Within r²SCAN with HSE06 band edges, interstitial Mn in zinc-blende ZnSe (F-43m) (remark: a lower state may be missing) is found to have a zero-phonon transition energy for hole capture by the q = +1 defect of 1.80 eV, a Franck–Condon shift for hole capture at charge +1 of 0.91 eV, an avg. phonon energy (h⁺ capture at q = +1) of 19 meV, a lower limit of the Huang-Rhys parameter for hole capture at q = +1 of 46.8, a classical nonradiative hole-trapping barrier (defect charge +1 before capture) of 0.21 eV and an emission linewidth at room temperature for hole capture by the +1 charge state of 0.52 eV. Within HSE06, Ti_Ge in diamond-cubic germanium (remark: an unsure finite-size correction; this method missed its lab check on levels) is found to have a zero-phonon transition energy for hole capture by the q = -1 defect of 0.40 eV, a Franck–Condon shift for hole capture at charge -1 of 0.05 eV, a luminescence band maximum for radiative capture of a hole by the defect with charge -1 of 0.35 eV and an emission linewidth at room temperature for hole capture by the -1 charge state of 0.13 eV.